{"compound": "antiperovskite La₃AlC", "method": "DFT (PBEsol)", "electronic density of states near the Fermi level (within about 0.4 eV) [states/eV per atom]": 0.785}